Computed values

HSE06 on r2SCAN geometries predicts that an H atom (neighbours Zn at 1.65 Å (which has 3 O), Zn at 1.65 Å (3 O); nearest O at 2.65 and 3.00 Å) at an O vacancy holding one H (charge -1; as H on metal; the missing O was bonded to 1 Ga and 2 Zn; nearest metals Zn at 2.0 Å, Zn at 2.0 Å, Ga at 2.1 Å, In at 2.6 Å and Ga at 3.3 Å) in In-Ga-Zn oxide (amorphous, 5:1:3 metal atomic ratio) (remark: such values missed their lab check, which had only other elements; a learned potential made the glass; metals trap two of the electrons, and in HSE06 such forms are almost never as stable as charge +1) has a NQCC C_Q for ²H of 0.089 MHz and an electric field gradient asymmetry parameter of 0.14.

HSE06 on r2SCAN geometries gives an H atom (of a hydroxyl; nearest O at 0.969 and 2.42 Å; its O has Zn at 2.06 Å (which has 4 O), Zn at 2.07 Å (4 O), In at 2.24 Å (6 O)) at interstitial H (charge -1; as a hydroxyl; nearest metals Zn at 2.6 Å, Zn at 2.7 Å, In at 2.7 Å, In at 2.9 Å and Zn at 3.4 Å) in amorphous InGaZnO4 (a-InGaZnO4) (remark: such values missed their lab check, which had only other elements; a learned potential made the glass; it may ionize in a larger cell; metals trap two of the electrons, and in HSE06 such forms are almost never as stable as charge +1) a NQCC C_Q for ²H of 0.294 MHz and an electric field gradient asymmetry parameter of 0.01.

HSE06 on r2SCAN geometries predicts that an H atom (of a hydroxyl; nearest O at 0.972 and 2.39 Å; its O has Zn at 2.12 Å (which has 4 O), Zn at 2.18 Å (4 O), In at 2.22 Å (5 O)) at interstitial H (charge +1; as a hydroxyl; nearest metals Zn at 2.5 Å, Zn at 2.6 Å, In at 2.7 Å, In at 3.0 Å and Zn at 3.3 Å) in In-Ga-Zn oxide (amorphous, 5:1:6 metal atomic ratio) (remark: such values missed their lab check, which had only other elements; a learned potential made the glass) has a NQCC C_Q for ²H of 0.288 MHz and an electric field gradient asymmetry parameter of 0.01.

LAK on r2SCAN geometries predicts that an H atom (of a hydroxyl; nearest O at 1.012 and 1.59 Å; its O has In at 2.20 Å (which has 5 O), In at 2.23 Å (6 O), In at 2.25 Å (6 O)) at an O vacancy holding two H (charge +2; as one H on metal and a hydroxyl; the missing O was bonded to 4 In; nearest metals In at 2.1 Å, In at 2.2 Å, In at 2.3 Å, In at 2.6 Å and In at 3.6 Å) in amorphous In-Ga oxide (In:Ga = 2:1) (remark: such values missed their lab check, which had only other elements; a learned potential made the glass) has a NQCC C_Q for ²H of 0.164 MHz and an electric field gradient asymmetry parameter of 0.10.

HSE06 on r2SCAN geometries gives an H atom (of a hydroxyl; nearest O at 0.982 and 1.96 Å; its O has Zn at 1.98 Å (which has 4 O), In at 2.17 Å (5 O), In at 2.58 Å (5 O)) at interstitial H (charge +1; as a hydroxyl; nearest metals Zn at 2.5 Å, In at 2.6 Å, In at 2.9 Å, In at 3.1 Å and Ga at 3.2 Å) in In-Ga-Zn oxide (amorphous, 4:2:3 metal atomic ratio) (remark: such values missed their lab check, which had only other elements; a learned potential made the glass) a NQCC C_Q for ²H of 0.246 MHz and an electric field gradient asymmetry parameter of 0.06.

r2SCAN predicts that an H atom (neighbours In at 1.94 Å (which has 4 O), In at 1.96 Å (5 O); nearest O at 2.64 and 2.67 Å) at an O vacancy holding two H (charge +2; as one H on metal and a hydroxyl; the missing O was bonded to 4 In; nearest metals In at 2.0 Å, In at 2.1 Å, In at 2.7 Å, In at 2.8 Å and In at 3.8 Å) in amorphous In2O3 (a-In2O3) (remark: such values missed their lab check, which had only other elements; a learned potential made the glass) has a NQCC C_Q for ²H of 0.052 MHz and an electric field gradient asymmetry parameter of 0.20.

r2SCAN gives an H atom (of a hydroxyl; nearest O at 0.984 and 1.95 Å; its O has In at 2.12 Å (which has 6 O), In at 2.20 Å (6 O), In at 2.38 Å (6 O)) at interstitial H (charge +1; as a hydroxyl; nearest metals In at 2.7 Å, In at 2.7 Å, In at 2.8 Å, In at 3.0 Å and In at 3.1 Å) in In-Ga-Zn oxide (amorphous, 4:1:1 metal atomic ratio) (remark: such values missed their lab check, which had only other elements; a learned potential made the glass; the structure isn't a minimum in HSE06; includes a lasting rearrangement of the glass) a NQCC C_Q for ²H of 0.236 MHz and an electric field gradient asymmetry parameter of 0.03.

r2SCAN gives an H atom (neighbours Zn at 1.60 Å (which has 3 O), Zn at 1.82 Å (4 O); nearest O at 2.67 and 2.81 Å) at an O vacancy holding one H (charge +1; as H on metal; the missing O was bonded to 2 In and 2 Zn; nearest metals Zn at 1.8 Å, Zn at 2.3 Å, In at 2.5 Å, In at 2.6 Å and Zn at 2.8 Å) in non-crystalline In-Zn oxide of metal composition In:Zn = 1:3 (remark: such values missed their lab check, which had only other elements; a learned potential made the glass) a NQCC C_Q for ²H of 0.045 MHz and an electric field gradient asymmetry parameter of 0.77.

HSE06 on r2SCAN geometries predicts that an H atom (of a hydroxyl; nearest O at 0.992 and 1.85 Å; its O has Zn at 1.97 Å (which has 4 O), In at 2.28 Å (6 O), In at 2.45 Å (6 O)) at interstitial H (charge -1; as a hydroxyl; nearest metals In at 2.6 Å, Zn at 2.6 Å, In at 2.7 Å, In at 2.8 Å and Zn at 2.9 Å) in In-Ga-Zn oxide (amorphous, 10:1:1 metal atomic ratio) (remark: such values missed their lab check, which had only other elements; a learned potential made the glass; it may ionize in a larger cell; metals trap two of the electrons, and in HSE06 such forms are almost never as stable as charge +1) has a NQCC C_Q for ²H of 0.216 MHz and an electric field gradient asymmetry parameter of 0.03.

r2SCAN gives an H atom (neighbours Zn at 1.73 Å (which has 3 O), In at 1.97 Å (5 O); nearest O at 2.78 and 2.81 Å) at an O vacancy holding one H (charge -1; as H on metal; the missing O was bonded to 1 In, 2 Ga and 1 Zn; nearest metals Zn at 1.8 Å, In at 2.2 Å, Ga at 2.4 Å, Ga at 3.1 Å and Zn at 3.4 Å) in In-Ga-Zn oxide (amorphous, 1:2:1 metal atomic ratio) (remark: such values missed their lab check, which had only other elements; a learned potential made the glass; it may ionize in a larger cell; metals trap two of the electrons, and in HSE06 such forms are almost never as stable as charge +1) a NQCC C_Q for ²H of 0.051 MHz and an electric field gradient asymmetry parameter of 0.26.

r2SCAN predicts that an H atom (of a hydroxyl; nearest O at 0.971 and 2.21 Å; its O has Ga at 2.05 Å (which has 5 O), Zn at 2.09 Å (4 O), Zn at 2.30 Å (5 O)) at interstitial H (charge -1; as a hydroxyl; nearest metals Zn at 2.4 Å, Zn at 2.5 Å, Ga at 2.5 Å, Zn at 2.8 Å and In at 3.1 Å) in amorphous In-Ga-Zn oxide (In:Ga:Zn = 1:3:2) (remark: such values missed their lab check, which had only other elements; a learned potential made the glass; metals trap two of the electrons, and in HSE06 such forms are almost never as stable as charge +1; includes a lasting rearrangement of the glass) has a NQCC C_Q for ²H of 0.282 MHz and an electric field gradient asymmetry parameter of 0.04.

HSE06 on r2SCAN geometries predicts that an H atom (neighbours Ga at 1.61 Å (which has 3 O), In at 1.98 Å (5 O); nearest O at 2.70 and 2.77 Å) at an O vacancy holding two H (charge 0; as two H on metals; the missing O was bonded to 1 In and 2 Ga; nearest metals Ga at 1.8 Å, In at 2.2 Å, Ga at 2.5 Å, Ga at 2.9 Å and Ga at 3.5 Å) in non-crystalline In-Ga oxide of metal composition In:Ga = 3:1 (remark: such values missed their lab check, which had only other elements; a learned potential made the glass) has a NQCC C_Q for ²H of 0.073 MHz and an electric field gradient asymmetry parameter of 0.30.

LAK on r2SCAN geometries predicts that an H atom (neighbours In at 1.85 Å (which has 4 O), Zn at 1.98 Å (4 O); nearest O at 2.62 and 2.64 Å) at an O vacancy holding one H (charge +1; as H on metal; the missing O was bonded to 1 In, 1 Ga and 2 Zn; nearest metals Zn at 1.6 Å, In at 2.0 Å, Ga at 2.5 Å, Zn at 3.1 Å and Zn at 3.3 Å) in In-Ga-Zn oxide (amorphous, 1:1:2 metal atomic ratio) (remark: such values missed their lab check, which had only other elements; a learned potential made the glass; includes a lasting rearrangement of the glass) has a NQCC C_Q for ²H of 0.035 MHz and an electric field gradient asymmetry parameter of 0.53.

r2SCAN predicts that an H atom (neighbours Zn at 1.69 Å (which has 4 O), In at 1.91 Å (5 O); nearest O at 2.48 and 2.49 Å) at interstitial H (charge -1; as H on metal; nearest metals Zn at 1.7 Å, In at 1.9 Å, In at 2.6 Å, Zn at 2.7 Å and In at 3.0 Å) in In-Ga-Zn oxide (amorphous, 2:1:1 metal atomic ratio) (remark: such values missed their lab check, which had only other elements; a learned potential made the glass; usually not the lowest form at this charge) has a NQCC C_Q for ²H of 0.043 MHz and an electric field gradient asymmetry parameter of 0.50.

LAK on r2SCAN geometries predicts that an H atom (of a hydroxyl; nearest O at 0.989 and 1.62 Å; its O has Zn at 1.99 Å (which has 5 O), Zn at 2.00 Å (5 O), Ga at 2.21 Å (5 O)) at interstitial H (charge -1; as a hydroxyl; nearest metals Zn at 2.4 Å, Zn at 2.4 Å, Zn at 2.6 Å, Ga at 2.7 Å and Ga at 2.8 Å) in In-Ga-Zn oxide (amorphous, 1:3:6 metal atomic ratio) (remark: such values missed their lab check, which had only other elements; a learned potential made the glass; metals trap two of the electrons, and in HSE06 such forms are almost never as stable as charge +1; includes a lasting rearrangement of the glass) has a NQCC C_Q for ²H of 0.210 MHz and an electric field gradient asymmetry parameter of 0.06.

r2SCAN gives an H atom (of a hydroxyl; nearest O at 0.981 and 2.05 Å; its O has Zn at 2.04 Å (which has 4 O), In at 2.21 Å (6 O), In at 2.27 Å (5 O)) at interstitial H (charge +1; as a hydroxyl; nearest metals Zn at 2.4 Å, Zn at 2.5 Å, In at 2.6 Å, In at 2.7 Å and In at 2.9 Å) in amorphous In-Zn oxide (In:Zn = 2:1) (remark: such values missed their lab check, which had only other elements; a learned potential made the glass) a NQCC C_Q for ²H of 0.249 MHz and an electric field gradient asymmetry parameter of 0.02.